With DFT (r2SCAN), we obtain for Y2Ag2Sn3 in Cmcm a Bader volume averaged over Y sites of 18.1 Å³, a Bader volume averaged over Ag sites of 21.1 Å³ and a Bader volume averaged over Sn sites of 30.3 Å³.